Calculated properties

When the C_O-La_Hf associate in polar orthorhombic HfO2 [Pca21, no. 29] (most stable geometry for each charge state) is calculated with DD-r2SCAN (remark: not checked against measurements), the minimum principal component of the elastic dipole tensor, charge state +1, Fermi level at the valence band maximum (positive for expansion) is 12.1 eV, the P_2 (principal elastic dipole components ordered P_1 ≤ P_2 ≤ P_3, positive = expansive), q = +1, E_F = E_VBM is 19.9 eV and the maximum principal elastic dipole, charge +1, E_F − E_VBM = 0 (positive for expansion) is 39.1 eV. We ran r2SCAN on the Mg_Si-Si_C associate in 4H-SiC [P63mc, no. 186] (most stable geometry for each charge state) (remark: not checked against measurements) and found that its minimum principal component of the elastic dipole tensor, charge state +3, Fermi level at the valence band maximum (positive for expansion) is 7.3 eV, its P_2 (principal elastic dipole components ordered P_1 ≤ P_2 ≤ P_3, positive = expansive), q = +3, E_F = E_VBM is 11.1 eV and its maximum principal elastic dipole, charge +3, E_F − E_VBM = 0 (positive for expansion) is 28.8 eV.